Calculated properties

compound; space group; functional; misfit strain for the best simple symmetry-preserving match to GaAs(111) [%]
trigonal BBaCuS7Si2; P31; r2SCAN meta-GGA; 0.1